At the optB86b-vdW level, SbBr3Cl4 (space group #12) shows an interchain Eb of 130 meV/Å and an energy of the isolated chain relative to the most stable bulk phase of 174 meV/Å. At the r²SCAN level, Be2Co2Sm (space group #139) shows a G of 38 GPa and a Young's modulus E of 103 GPa. According to r²SCAN, BiNb6Sb (space group #200) has a net spin moment of 0.0 μB/atom. At the r²SCAN level, AlPt3O2 (01-12) (space group #164) shows a work function of 5.3 eV. According to r²SCAN, Zn2MgSe3 (13-3) (space group #9) has a surface energy σ of 0.5 J m⁻². According to r2SCAN+rVV10, Cd3Hg2SeS4 (100) (space group #119) has a surface energy σ of 0.5 J m⁻². At the HSE level, MnAs2O4 (space group #135) shows a computed smallest valence-to-conduction band separation at the same k-point of 3.25 eV. According to r²SCAN, Mn3Ir2Al (space group Fd-3m) has a net spin moment of 0.0 μB/atom. According to r²SCAN, Nb2Ru2Mg3K7O12F9 (space group #129) has a volume per atom of 12 A^3/atom. According to r²SCAN, Th3SeS2 (space group #71) has a ρ of 9.53 g/cc, an E_compound − E_competing phases of 10 meV atom⁻¹, an E_coh per atom of 6.30 eV per atom and a density of states at the Fermi level of 0.64 per eV per atom. At the r²SCAN level, FeTi3N (space group #221) shows an E_f of -0.8 eV per atom. According to r²SCAN, BaHg2As2O8 (space group #2) has an E_f of -1.5 eV per atom. According to r2SCANh, InMnF3 (space group #198) has a largest atomic magnetic moment of 4.27 μB, a saturation magnetic polarisation Js of 0.00 T and an energy change from FM to the most stable non-FM ordering of -15 meV per magnetic atom. At the AFQMC on cohesion (against r2SCAN) level, ordered BeTe0.5Se0.5 (space group #122) shows a cohesive energy correction ΔE_coh from AFQMC of 0.00 eV per atom. At the r2SCAN+rVV10 level, BiSi2Se6 (space group #5) shows a ρ of 4.75 g/cc, an E_compound − E_competing phases of 39 meV atom⁻¹ and an E_coh per atom of 3.57 eV per atom. At the AFQMC on cohesion (against r2SCAN) level, Be8SiC5 (space group #119) shows a cohesive energy correction ΔE_coh from AFQMC of -0.16 eV per atom. At the r²SCAN level, Ag2FeMg (space group #139) shows a ρ of 7.57 g/cc, an E_compound − E_competing phases of 210 meV atom⁻¹, an E_coh per atom of 2.94 eV per atom and a density of states at the Fermi level of 0.42 per eV per atom. According to r2SCAN+rVV10, ZrO7N2 (space group #4) has a ρ of 2.80 g/cc, an E_compound − E_competing phases of 39 meV atom⁻¹ and an E_coh per atom of 4.83 eV per atom. According to r2SCAN+rVV10, SbSiTe4 (space group #2) has a ρ of 5.36 g/cc, an E_compound − E_competing phases of 75 meV atom⁻¹ and an E_coh per atom of 2.98 eV per atom. At the r2SCAN+U level, Mn2GeWO6 (space group #2) shows a ρ of 6.87 g/cc and an E_compound − E_competing phases of 89 meV atom⁻¹. According to r2SCAN+U, FeAgRbF6 (space group #119) has an E_f of -2.3 eV per atom. According to r2SCAN+rVV10, RuBiO5 (space group #2) has a net spin moment of 0.0 μB/atom. At the r2SCAN+rVV10 level, AlFeMgS4 (space group #156) shows a volume per atom of 20 A^3/atom. At the HSE06+D3 level, YSbSe4 (space group #62) shows a volume per atom of 25 A^3/atom. According to r²SCAN, Ge2WN4 (space group #194) (spin-restricted) has an E_f of -0.4 eV per atom. According to r²SCAN, WVCoN4 (space group #46) has an E_f of -0.4 eV per atom. According to revTPSS, Ru3Ta2 (space group #62) has a computed band gap Eg of 0.0 eV. At the r²SCAN level, Ba3Ni3As4 (space group C2/m) (remark: the magnetic order is undecided) shows a net spin moment of 0.0 μB/atom. At the r²SCAN level, NdYSc2O6 (space group Ibca) shows a volume per atom of 14 A^3/atom. According to r²SCAN, Mg2Ga2O5 (space group P-3m1) has an E_f of -2.4 eV per atom. At the r2SCAN+rVV10 level, Rh2GeS5 (space group #15) shows a ρ of 5.06 g/cc, an E_compound − E_competing phases of 54 meV atom⁻¹ and an E_coh per atom of 4.39 eV per atom. At the r²SCAN level, LiSr3OsO6 (space group R-3c) shows a net spin moment of 0.0 μB/atom.